Computed values

GeBi2Te4, freestanding sheet; revTPSS; ionization potential: 5.22 eV
Sn3GeS8, sheet, +3% uniaxial strain along a shortest lattice vector, other dimensions held; GGA-PBE; ionization potential: 7.08 eV
SnGeSe2, freestanding sheet, +2% uniaxial strain along the shortest lattice vector; r²SCAN (remark: doubtful: it relaxed to a cell whose proportions differ from the given one's by over 8%); ionization potential: 5.11 eV
MoW3O8, sheet; LAK; ionization potential: 6.76 eV
Al2SeS, freestanding sheet; LDA; ionization potential: 6.10 eV
In2TeSe, freestanding sheet; LDA; ionization potential: 5.42 eV
GeSe, freestanding sheet, under an in-plane biaxial strain of -3%; HSE (remark: doubtful: the k-points may have missed a band edge, or a crossing of bands); ionization potential: 3.89 eV
Sc2SeTe2, freestanding sheet, +2% in-plane uniaxial strain perpendicular to the shortest lattice vector; optB88-vdW (remark: doubtful); ionization potential: 5.19 eV
GeP, freestanding sheet; HSE; ionization potential: 6.04 eV
GaTe, freestanding sheet; PBE+D3; ionization potential: 5.30 eV
CdZnCl4, freestanding sheet; PW91; ionization potential: 7.92 eV
MoSeTe, freestanding sheet, +1.5% in-plane uniaxial strain perpendicular to the shortest lattice vector, other dimensions fixed; GGA-PBE (remark: doubtful); ionization potential: 5.53 eV
MoSe2, sheet, -1.2% uniaxial strain in its plane, at right angles to a shortest lattice vector; HSE06@PBE; ionization potential: 5.39 eV
As4S3Se3, freestanding sheet, under an in-plane biaxial strain of +2%; PBE+D4 (remark: doubtful); ionization potential: 5.37 eV
InSe, sheet; GGA-PBEsol; ionization potential: 6.01 eV
InTe, sheet; GGA-PBE; ionization potential: 5.41 eV